Simulation summary

trigonal Sr3SeTe2 (P-3m1); r2SCAN (remark: doubtful); conduction-band effective mass 0.37 m_e
cubic PdPtHfMg(110) surface (F-43m), d_slab = 9.1 Å; r2SCAN; WF 4.09 eV
trigonal Zn2MgSrGe2 (P-3m1); LDA; DOS within ~0.2 eV of E_F 0.169 states/eV per atom
Ta5NbRu6 (C2/m), neutral Ru vacancy (next to 2 Nb, 5 Ru and 6 Ta), 24-atom cell, from the pure elements; PBEsol; E_form 2.51 eV
monoclinic Pb2Cd2P3Sb (C2); r2SCAN; DOS within ~0.4 eV of E_F 0.080 states/eV per atom
tetragonal Al5PtMg (P4/mmm), neutral antisite magnesium on the platinum sublattice, vs. pure elements, 28 atoms/cell; LAK (remark: doubtful: it includes the strain energy of another functional's geometry); E_form 4.64 eV
trigonal HgCdTe2 (P3m1), gold incorporated on the mercury sublattice (site 2 of 2), site fraction 1/8; PBEsol; substitution energy 0.63 eV
tetragonal SnCs2Cl4I2 (I4/mmm); PET-OMAD-S (machine-learned potential); G_VRH 5.66 GPa; VRH Young's modulus 14.32 GPa; elastic constant C11 19.26 GPa; elastic constant C12 5.94 GPa; elastic constant C13 7.48 GPa; elastic constant C33 12.26 GPa
Nb2PdS6 (C2/m); optB88-vdW; DOS within ~0.4 eV of E_F 0.169 states/eV per atom
cubic Ni4PdTi (F-43m), gold incorporated on the palladium sublattice, site fraction 1/4; r2SCAN; DOS within ~0.4 eV of E_F 0.923 states/eV per atom
hexagonal GaZnMn4C2 (P-6m2), neutral vacant gallium site, vs. pure elements, 32 atoms/cell; PBEsol; E_form 2.04 eV
orthorhombic Sn3Si2 (Imm2); PET-OMat-S (machine-learned potential); average volume per atom 29.5 Å^3/atom
tetragonal NbCoGe2(100) surface (P4/nmm), d_slab = 12.9 Å; LDA (remark: doubtful: it includes the strain energy of another functional's geometry); surface energy 2.20 J m-2
cubic CoRuTaMg (F-43m), nickel incorporated on the cobalt sublattice, site fraction 1/8; PBEsol; substitution energy 0.10 eV
tetragonal Ag5MgCa4 (P4/mmm), scandium incorporated on the calcium sublattice (8-fold site), site fraction 1/16; r2SCAN+SOC; DOS within ~0.4 eV of E_F 0.557 states/eV per atom
Pt5Se8Te2 (P-3m1), neutral Pt vacancy (site 2 of 3), 45-atom cell; r2SCAN+D3(BJ); mean radial displacement of the defect's first coordination shell (positive outward) 0.068 Å; maximum atomic displacement in the host lattice 0.331 Å
hexagonal PtCo4Fe(10-10) surface (P6/mmm), d_slab = 6.9 Å; PBEsol; WF 4.43 eV
monoclinic In5YO9 (Cm); r2SCAN; conduction-band effective mass 0.23 m_e
BaCrP2O7 (P-1), neutral O vacancy (site 6 of 7), 44-atom cell; r2SCAN; net spin magnetization integrated over the cell 16 μ_B; largest local spin magnetic moment μ_spin 3.334 μ_B
tetragonal AgNi3Ca2Sb4 (P-4m2), neutral vacant calcium site, supercell of 30 atoms; r2SCAN; DOS within ~0.4 eV of E_F 0.524 states/eV per atom
monoclinic TiNb2HfO8 (C2), neutral vacant niobium site, supercell of 36 atoms; r2SCAN; DOS within ~0.4 eV of E_F 0.214 states/eV per atom; largest local spin magnetic moment μ_spin 0.079 μ_B
monoclinic Sn6S2SeTe3 (C2/m), polonium incorporated on the tellurium sublattice (site 2 of 2), site fraction 1/9; r2SCAN+rVV10 (remark: doubtful: the cell's symmetry or starting geometry may have kept it from a lower structure); substitution energy 0.37 eV
tetragonal GaMnGe (P4/nmm), cadmium incorporated on the germanium sublattice, site fraction 1/8; r2SCAN (remark: doubtful: it includes the strain energy of another functional's geometry); substitution energy 0.76 eV
ilmenite-type nickel titanate, nitrogen incorporated on the oxygen sublattice, site fraction 1/24; PBEsol+DMFT (remark: not the ground state); largest screened d-shell local moment in the paramagnetic phase 1.845 μ_B; max. instantaneous d moment 1.891 μ_B
monoclinic Ti2LaKO6 (C2/m), neutral vacant oxygen site (2-fold site), vs. pure elements, 30 atoms/cell; HSE06; E_form 5.85 eV
K2PdH6 (Fm-3m); HSE06; G_VRH 9.14 GPa; VRH Young's modulus 23.04 GPa; elastic constant C11 28.13 GPa; elastic constant C12 10.01 GPa; elastic constant C44 9.19 GPa; isotropic Poisson ratio (VRH) 0.261
Sr2ZnO2I2 (I4/mmm), sheet, 1 layer; MACE-MPA-0+D3(BJ) (machine-learned potential); heat of formation -2.14 eV per atom
tetragonal RuWTaTi (P4mm), manganese incorporated on the titanium sublattice, site fraction 1/8; r2SCAN; DOS within ~0.4 eV of E_F 0.579 states/eV per atom; electron spin polarization in an energy window around E_F 8.78 %; net spin magnetization integrated over the cell 2.444 μ_B; largest local spin magnetic moment μ_spin 3.238 μ_B
MnFeAs (F-43m); PBEsol+SOC; DOS within ~0.2 eV of E_F 0.883 states/eV per atom; largest local spin magnetic moment μ_spin 2.402 μ_B; max. abs. orbital moment on a single atom 0.012 μ_B [observed: MnFeAs (P4/nmm): ordered moment = 3.6 μB (for Mn, neutron diffraction)]
trigonal Zn3HgSe4(11-20) surface (P3m1), d_slab = 6.1 Å; HISS; ionization potential 6.63 eV
trigonal InNa3Cl6(0001) surface (P-31c), d_slab = 12.4 Å; PBEsol; ionization potential 8.26 eV
trigonal Zn3Mg3Se4Te2 (P3m1), bismuth incorporated on the tellurium sublattice (site 1 of 2), site fraction 1/6; GAM (remark: doubtful: the moment doesn't fit the electron count, so bands are partly filled on this k-mesh); net spin magnetization integrated over the cell 0.556 μ_B; largest local spin magnetic moment μ_spin 0.134 μ_B